clean TiN(100) surface, etch step *Ti + *NH2 + HF(g) → *Ti-F + NH3(g) (HF turning NH2 into NH3; once the site has reacted with 2 HF), 1.16 nm² supercell / r²SCAN+rVV10 / ΔZPE of adsorption before reaction: 0.08 eV / ZPVE correction to ΔE_rxn (separated products relative to separated reactants): 0.02 eV
uncovered Ir(111) surface, etch step CH3F(g) → CH3 (on 1 Ir) + F (on 1 Ir) (CH3F breaking its C-F bond), 1.02 nm² supercell / r²SCAN+rVV10 / ΔZPE of adsorption before reaction: 0.03 eV / zero-point correction to ΔEr, infinitely separated reactants to product: -0.05 eV